Computed values

When a Sr2RhZn(11-20) slab [R3m] (6.5 Å film) is calculated with r²SCAN+D3(BJ) (remark: doubtful), the electronic density of states near the Fermi level (within about 0.2 eV) is 0.569 states/eV per atom. When a HfZrSn(001) slab [Pnma] (13.6 Å film) is calculated with HSE06, the work function is 3.17 eV.